Simulation summary

| Compound | Case | Theory | Remark | Zr 3d5/2 chemical shift referenced to the substrate's own Zr 3d5/2 line [eV] | Zr 3d5/2 BE shift from the substrate line (initial-state part only) [eV] | Final-state (screening) contribution to the Zr 3d5/2 binding energy shift from the substrate line [eV] |
|---|---|---|---|---|---|---|
| hydroxylated monoclinic ZrO2(-111), with 4.5 bridging OH per nm² | surface Zr atom (bonded to 6 O, and to O of the adsorbate; 1.2 Å below the adsorbate-free surface's top heavy atom) beside adsorbed atomic O, coverage 0.75 per nm² | r²SCAN ΔSCF on r²SCAN+rVV10 geometries | its lab check passed, but had no case like this; a bond of the surface opens; less sure for a transition metal in a compound | 0.50 | 0.39 | 0.11 |